Computed values

We ran PBEsol on Si: the Si(001) surface with 1 C, 1 Si, 1 Sn and 2 H added, structure 85f3ce and found that its E − E_start is -1.74 eV.
When Ge: germanium with 1 B and 1 N added, and 3 Ge removed, in charge state −1, structure 4b4f67 is calculated with PBEsol, the E − E_start is -0.14 eV.
When HfO2: the (−111) surface of monoclinic HfO2 with 1 Cl, 1 O and 3 H added, structure 59a411 is calculated with r²SCAN, the E − E_start is -5.39 eV.
We ran PBEsol on GaN: GaN with 2 C added and 1 N removed, structure 30f7e3 and found that its E − E_start is -0.14 eV.